Computed values

HSE06 hybrid DFT predicts that the (B<sub>Si</sub> + Pt<sub>Si</sub>) complex in Si (charge 0, spin 1/2, about C3v symmetry, nucleus: Si with 4 Si at 2.35 to 2.40 Å, 3.64 Å from the atom with the most spin, mean of 3 alike) (remark: the isotropic part lacks core polarization) has an eigenvalue of A(²⁹Si) closest to zero of -27.3 MHz, a ²⁹Si principal hyperfine coupling constant (intermediate in magnitude) of -27.9 MHz and a ²⁹Si HF tensor principal value A<sub>ii</sub> (largest in magnitude) of -45.3 MHz.